r2SCAN + one-dimensional multiphonon theory with HSE06 coupling run on monoclinic ZrO2, S(O) defect, O sublattice position coordinated by 3 Zr atoms, mean separation 2.09 Å, total spin magnetization 1 μB (charge state +1), 0 μB (charge state 0) (remark: it has rearranged away from the named sites; one charge is never the lowest (negative U); other routes probably dominate; depends on where the coupling is taken; such values missed their lab check badly, and real capture can be far faster) finished: direct non-radiative multiphonon capture cross-section for electrons at 300 K, defect initially in charge state +1 = 1.5e-20 cm²
HSE06 + one-dimensional multiphonon theory run on α-GaN, Zn(Ga) defect, total spin moment of 1 μB in the 0 charge state and 0 μB in the -1 charge state (remark: from an extrapolated curve; near or past the s-wave limit, so it only shows fast capture; such values missed their lab check badly, and real capture can be far faster) finished: direct multiphonon-emission cross section for valence-band hole capture at 300 K, q = -1 = 2.3e-12 cm², direct multiphonon-emission cross section for valence-band hole capture at 150 K, q = -1 = 4.8e-12 cm², direct multiphonon-emission cross section for valence-band hole capture at 450 K, q = -1 = 1.4e-12 cm², hole capture coefficient Cp at 300 K by direct multiphonon capture, initial charge state -1 = 2.3e-05 cm³/s, Ea(σp) near 300 K, q = -1 before capture = -0.03 eV
HISS + one-dimensional multiphonon theory with HSE06 coupling run on β-Si3N4, As(N) defect, N sublattice position coordinated by 3 Si atoms, mean separation 1.74 Å, total spin magnetization 0 μB (charge state 0), 1 μB (charge state -1) (remark: one charge is never the lowest (negative U); from an extrapolated curve; such values missed their lab check badly, and real capture can be far faster) finished: direct non-radiative multiphonon capture cross-section for electrons at 300 K, defect initially in charge state 0 = 2.5e-16 cm²
r2SCAN + one-dimensional multiphonon theory with HSE06 coupling run on rutile TiO2, Ag(Ti) defect, total spin moment of 0 μB in the +1 charge state and 1 μB in the 0 charge state (remark: the same atoms are lower as another defect; depends on the cell's size; the host also self-traps holes; other routes probably dominate; such values missed their lab check badly, and real capture can be far faster) finished: direct multiphonon-emission cross section for valence-band hole capture at 300 K, q = 0 = 2.7e-19 cm²
r2SCAN + one-dimensional multiphonon theory with HSE06 coupling run on beta-Ga2O3, Cr(Ga) defect, Ga sublattice position coordinated by 4 O atoms, mean separation 1.84 Å, total spin magnetization 0 μB (charge state +3), 1 μB (charge state +2) (remark: a lower electronic state was found; one charge would lose its carrier to a band; from an extrapolated curve; other routes probably dominate; such values missed their lab check badly, and real capture can be far faster) finished: direct non-radiative multiphonon capture cross-section for electrons at 300 K, defect initially in charge state +3 = 1.7e-23 cm²
DD-r2SCAN + one-dimensional multiphonon theory with HSE06 coupling run on zircon-type HfSiO4, P(Si) defect, total spin moment of 1 μB in the 0 charge state and 0 μB in the -1 charge state (remark: one charge is never the lowest (negative U); it has rearranged away from the named sites; one vibration describes it poorly; near or past the s-wave limit, so it only shows fast capture; such values missed their lab check badly, and real capture can be far faster) finished: direct non-radiative multiphonon capture cross-section for electrons at 300 K, defect initially in charge state 0 = 1.4e-13 cm²
DD-r2SCAN + one-dimensional multiphonon theory with HSE06 coupling run on 4H-SiC in P63mc, F on C's site, on the quasi-cubic site of C, net spin 0 μB at charge +3 and 1 μB at charge +2, in a metastable form at charge +3 (remark: one charge is never the lowest (negative U); the repulsion is overstated; such values missed their lab check badly, and real capture can be far faster) finished: direct multiphonon-emission cross section for valence-band hole capture at 300 K, q = +2 = 2.7e-21 cm²
r2SCAN + one-dimensional multiphonon theory with HSE06 coupling run on InGaZnO4 in P2/m, Fe(Ga) defect, cation-ordered structure, total magnetic moment 4 μB for q = +1 and 5 μB for q = 0 (remark: other routes probably dominate; depends on where the coupling is taken; such values missed their lab check badly, and real capture can be far faster) finished: direct non-radiative multiphonon capture cross-section for electrons at 300 K, defect initially in charge state +1 = 2.9e-15 cm²